Computed values

| Crystal | Space group | Case | Method | HSE06 Weiss constant from a fit to ordered spin states [K] |
|---|---|---|---|---|
| tetragonal Cr1 O4 Sb1 | I4₁md, tetragonal | transition: Néel | HSE06 fit to orders | -41 |
| monoclinic Ir1 O5 Sr2 | P2₁/c, monoclinic | transition: Néel | HSE06 fit to orders | -63 |
| Fe3GaO4F4 | Pmc21 | transition: Néel | HSE06 fit to orders | -743 |
| rhombohedral F2 Ni14 O13 | R3̄m, rhombohedral | transition: Néel | HSE06 fit to orders | -369 |
| hexagonal Cu1 Fe1 In2 O5 | P6̄m2, hexagonal | transition: Néel | HSE06 fit to orders | -1076 |
| monoclinic Fe2 O5 Ti1 | Pm, monoclinic | transition: either | HSE06 fit to orders | -1183 |
| rhombohedral Ca1 Cu3 O12 Sn1 Tc3 | R3̄, rhombohedral | transition: Curie | HSE06 fit to orders | -569 |
| hexagonal Cu1 Fe1 O5 Rh2 | P6̄m2, hexagonal | transition: Néel | HSE06 fit to orders | -1745 |
| orthorhombic Li1 Mo2 O4 | Imma, orthorhombic | transition: Néel | HSE06 fit to orders | -1186 |
| rhombohedral F8 Mn3 Pd1 | R3̄, rhombohedral | transition: Curie | HSE06 fit to orders | -133 |
| rhombohedral Cu1 Fe1 O2 | R3c, rhombohedral | transition: either | HSE06 fit to orders | -972 |
| trigonal Ga1 Mn1 O6 Sc1 Y1 | P31m, trigonal | transition: either | HSE06 fit to orders | -430 |